PET-OMat-S (machine-learned potential) gives Co2NiAl3 (P3m1) a bulk modulus of 125 GPa. HSE06 predicts that Mn3Rb2S4 (Ibam) (remark: not the ground state) has a calculated widest gap near the Fermi level of 2.505 eV, a calculated gap between filled and empty levels of 2.505 eV and a largest spin moment on one atom of 4.483 μB. mBEEF predicts that AuBaMg (P-62m) has a density of states within about 0.4 eV of the Fermi level of 0.667 states/eV per atom. PBEsol+DMFT predicts that a (100) slab of LaMnP2Ru (I-4m2) (10.0 Å thick film) has a largest lasting moment of a d shell in the paramagnet of 2.501 μB and a largest instantaneous moment of a d shell of 2.892 μB.